Simulation summary

DFT (r2SCAN) predicts that a (211) slab of Rh<sub>3</sub>Ga<sub>3</sub>Ge<sub>4</sub> in Im-3m has a work function φ of 4.48 eV.

DFT (r2SCAN) gives a (111) slab of RuOs<sub>2</sub>Al<sub>2</sub>Ge<sub>3</sub> in P-4n2 a work function φ of 4.72 eV.

DFT (r2SCAN) gives a (10-11) slab of IrSn in P-62m a work function φ of 4.64 eV.

DFT (r2SCAN) gives a (012) slab of Zr<sub>2</sub>Al<sub>5</sub>Si in P2<sub>1</sub>/m a work function φ of 4.35 eV.

DFT (r2SCAN) gives a (101) slab of Nb<sub>6</sub>Mo<sub>3</sub>PtIn<sub>2</sub> in P4<sub>2</sub>/mmc a work function φ of 4.04 eV.

DFT (r2SCAN) predicts that the (10-1) surface of TaPdPt2 in P21/m has a work function φ of 4.84 eV.

DFT (r2SCAN) gives a (010) slab of ReRuOsB<sub>6</sub> in Ama2 a work function φ of 5.01 eV.

DFT (PBEsol) predicts that a (0001) slab of Ti<sub>5</sub>Pt<sub>3</sub> in P6<sub>3</sub>/mcm has a work function φ of 3.92 eV.

DFT (r2SCAN) predicts that a (010) slab of HfTaWGe in Cmcm has a work function φ of 3.44 eV.

DFT (r2SCAN) predicts that the (210) surface of VW in Pm-3m has a work function φ of 4.23 eV.

DFT (PBEsol) gives a (10-11) slab of NiAs-type ScTe a work function φ of 2.72 eV.

DFT (PBEsol) predicts that a (101) slab of Tc<sub>5</sub>Si<sub>3</sub> in I4/mcm has a work function φ of 4.88 eV.

DFT (PBEsol) gives a (103) slab of ScTi<sub>2</sub>Ru<sub>3</sub> in P4/mmm a work function φ of 4.39 eV.

DFT (r2SCAN) predicts that a (110) slab of fluorite-type TiH<sub>2</sub> has a work function φ of 3.69 eV.

DFT (r2SCAN) predicts that a (111) slab of LuZrHgIn<sub>5</sub> in P4/mmm has a work function φ of 3.89 eV.

DFT (r2SCAN) gives the (103) surface of CsZn2Sb2 in I4/mmm a work function φ of 3.98 eV.

DFT (r2SCAN) gives the (110) surface of Re2OsAl2 in I4/mmm a work function φ of 4.97 eV.

DFT (r2SCAN) gives the (041) surface of LaSiSb in Cmcm a work function φ of 4.27 eV.

DFT (r2SCAN) gives a (11-20) slab of Li<sub>5</sub>Ag<sub>4</sub>GeSb<sub>2</sub> in P3m1 a work function φ of 4.04 eV.

DFT (PBEsol) gives a (010) slab of NbTeSe in Imm2 a work function φ of 5.33 eV.

DFT (r2SCAN) predicts that the (001) surface of Sc5Ta2B12 in C2/m has a work function φ of 4.14 eV.

DFT (r2SCAN) gives the (01-12) surface of Mo3C2 in R-3c a work function φ of 3.74 eV.

DFT (r2SCAN) predicts that the (001) surface of La4Al4Ge6Si12O13 in Immm has a work function φ of 5.65 eV.

DFT (r2SCAN) gives a (100) slab of LuHfPt<sub>2</sub>Sn<sub>2</sub> in I-42d a work function φ of 4.23 eV.